dissociative electron capture by gaseous GaClBr₂ to give GaClBr⁻ and atomic bromine / r2SCAN-D4//ωB97X-D3(BJ) (remark: not checked against measurements) / thermochemical threshold at 0 K 0.53 eV
a-Al₂O₃ with a surface OH coverage of 7.2 per nm², reaction [C6H6N]* + Mo(PhEt)2 → [C6H6N]Mo(PhEt)* + PhEt (Mo(PhEt)2 = bis(ethylbenzene)molybdenum) at a full inhibitor layer of aniline (bound by aniline + OH* → C6H6N* + H2O; 4.5 per nm²), 1.11 nm² cell / r2SCAN+rVV10 (remark: not checked against measurements; crowded by its periodic images; from a constrained structure, not a true saddle; one patch of a glass that a learned potential made; the slab has a lower form) / surface reaction barrier starting from the adsorbed state 4.34 eV
Mo(110)-(2×1)-O surface (0.5 ML, threefold hollow sites), reaction H2 → H* + H* (dissociative adsorption), 1.12 nm² cell / transition-state theory on RPBE//r2SCAN+rVV10 (remark: r2SCAN+rVV10 missed its lab check on barriers) / log10 of the number of barrier crossings per second per free site from the gas at 1 Torr, 100 °C 0.2 / log10 of the number of barrier crossings per second per free site from the gas at 1 Torr, 200 °C 1.0 / log10 of the number of barrier crossings per second per free site from the gas at 1 Torr, 300 °C 1.5 / log10 of the number of barrier crossings per second per free site from the gas at 1 Torr, 400 °C 1.8
gas-phase unimolecular decomposition of the AlCl₂(NiPr₂) cation to the AlCl₂ cation and neutral NiPr₂ / ωB97M-V//ωB97X-D3(BJ) (remark: not checked against measurements) / dissociation energy D_0 3.92 eV
the gas-phase reaction SiCl3N(C(CH3)(NCH3))(CH3) → SiCl3NC(CH3)(NCH3) + CH3 / rev-vdW-DF2//PBE0-D3(BJ) (remark: not checked against measurements) / enthalpy of reaction at 298 K 348.5 kJ/mol
quartz (SiO₂) (P3₂21), (N_O–Mg_Si) defect complex, charge +2, spin 1/2, about C1 symmetry, nucleus: Si with 4 O at 1.60 to 1.69 Å, 2.65 Å from the atom with the most spin / r2SCAN on HSE06 geometries / Voronoi spin population of the atom 0.024 electrons
an adlayer of Cp on Si-terminated MnP-type RhSi(011) (axes b < a < c), 1.58 nm² cell / optB88-vdW//rev-vdW-DF2 (remark: not checked against measurements) / mean formation energy per adsorbate at 0.6 per nm², against CH₄(g) and H₂(g) 4.95 eV / mean formation energy per adsorbate at 1.3 per nm², against CH₄(g) and H₂(g) 5.07 eV / mean formation energy per adsorbate at 1.9 per nm², against CH₄(g) and H₂(g) 5.10 eV / mean formation energy per adsorbate at 2.5 per nm², against CH₄(g) and H₂(g) 5.06 eV / mean formation energy per adsorbate at 3.2 per nm², against CH₄(g) and H₂(g) 5.11 eV / mean formation energy per adsorbate at 3.8 per nm², against CH₄(g) and H₂(g) 5.19 eV
bixbyite In₂O₃, point defect Zn_In, charge 0, spin 1/2, on the In site with 6 O at a mean 2.19 Å, about C2 symmetry, nucleus: Zn with 6 O at 2.10 to 2.20 Å, part of the defect, 2.1 Å from the atom with the most spin / r2SCAN on HSE06 geometries (remark: a lower, rearranged state exists; the isotropic part lacks core polarization) / a_iso(⁶⁷Zn) -43.4 MHz / ⁶⁷Zn anisotropic hyperfine constant b (A∥ = a + 2b) -5.66 MHz
otherwise H-covered Si(110), reaction SiH2Cl2(g) → SiH2Cl* + Cl* (dissociative adsorption) at two bonded surface atoms (bare Si and bare Si), 1.25 nm² cell / transition-state theory on HSE06-D3(BJ)//r2SCAN+rVV10 (remark: r2SCAN+rVV10 missed its lab check on barriers) / log10 of the number of barrier crossings per second per free site from the gas at 1 Torr, 400 °C 4.0 / log10 of the number of barrier crossings per second per free site from the gas at 1 Torr, 600 °C 3.4 / log10 of the number of barrier crossings per second per free site from the gas at 1 Torr, 800 °C 3.0 / log10 of the number of barrier crossings per second per free site from the gas at 1 Torr, 1000 °C 2.8
pristine Ru(0001), reaction Hf(NEtMe)4 → C12H31HfN4* + H* (by C-H scission; Hf(NEtMe)4 = tetrakis(ethylmethylamido)hafnium) at a full inhibitor layer of bis(dimethylamino)dimethylsilane (bound by SiMe2(NMe2)2 → SiC6H17N2* + ½ H2; 1.9 per nm²), less one molecule per cell,, 1.57 nm² cell, gas at 10 Pa / transition-state theory on rev-vdW-DF2//r2SCAN+rVV10 (remark: not checked against measurements; assumes that the H is carried off; with estimated vibrations) / common logarithm of the net per-site reaction rate in s⁻¹ at 150 °C, competition from other reactions ignored -1.3 / common logarithm of the net per-site reaction rate in s⁻¹ at 250 °C, competition from other reactions ignored -2.4 / common logarithm of the net per-site reaction rate in s⁻¹ at 350 °C, competition from other reactions ignored -3.1
InGaZnO₄ (amorphous, low density, 5.53 g/cm³), 96 O atoms, defect-free, quenched sample 7 / r²SCAN (remark: not checked against measurements; a learned potential made the glass) / O 1s XPS binding energy shift from the all-O average (initial-state approximation, mean of the 3 sites bonded to 1 In and 3 Zn) 0.12 eV
amorphous indium zinc oxide with an atomic In:Zn ratio of 1:3, O atom (bonded to 1 In and 3 Zn; 3.90 Å from the defect) at interstitial H (charge +1; as a hydroxyl; nearest metals Zn at 2.4 Å, Zn at 2.5 Å, Zn at 2.6 Å, In at 2.7 Å and Zn at 2.8 Å) / LAK on r2SCAN geometries (remark: such values missed their lab check; a learned potential made the glass; includes a lasting rearrangement of the glass) / NQCC C_Q for ¹⁷O 1.85 MHz